DFT results

[RPBE on rescaled r2SCAN geometries] tungsten monocarbide [P6̄m2], substrate-free layer, 1.26 nm thick, parallel to the (101̄0) plane, 10 atomic layers thick, inequivalent surfaces, C termination on top (remark: functionals differ widely on its moments): largest atomic magnetic moment = 0.05 μB, lowest atomic magnetic moment (negative if opposed to the largest) = 0.00 μB, net sum of the atomic magnetic moments (per 10-atom cell) = 0.06 μB
[PBEsol on rescaled r2SCAN geometries] Ta [Im-3m], free-standing 1.32 nm diameter [100] nanowire, 25 atoms per repeat (remark: functionals differ widely on its moments): largest atomic magnetic moment = 0.00 μB